First-principles data

L12 Fe$_3$Ga (space group Pm$\bar{3}$m) (uniaxial strain ε = +1% along [110]) was studied in SCAN, where its net spin moment equals 1.82 μB per atom.

Co$_5$PtCu (space group I4mm) (shear strain of +0.75% between the [110] and [001] directions) was studied in GGA-PBEsol, where its net spin moment equals 1.22 μB per atom.